Simulation summary

Calculations on the reaction Ru(cymene)(chd)* → Ru(cymene)* + chd* on Ru(0001) precovered with 5.0 O per nm² (1.59 nm² cell, chd: 1,3-cyclohexadiene, cymene: p-cymene) with harmonic transition-state theory on rev-vdW-DF2 (remark: this method missed its lab check on clean surfaces' barriers; the barrier may be too high, as the path starts above the reactants' lowest state; the path may rise further; any barrier to entering the layer is left out; only an estimate, as no saddle converged; may be too fast, as any rise to the separated fragments isn't counted) yield a log10(reaction probability per collision from the gas) at 300 °C, site blocking by the layer ignored of -3.8.

Calculations on H loss from adsorbed CH3OH to give CH2OH* and H* on Mo(321) after preadsorption of 2.4 C5H5 per nm² (simulation cell of 1.67 nm² in the surface plane) with harmonic transition-state theory on r²SCAN+rVV10//rev-vdW-DF2 (remark: the same calculation in rev-vdW-DF2 missed its lab check on clean surfaces' barriers; the layer has a lower arrangement that the search missed; any barrier to entering the layer is left out) yield a log10(reaction probability per collision from the gas) at 300 °C, site blocking by the layer ignored of -3.6.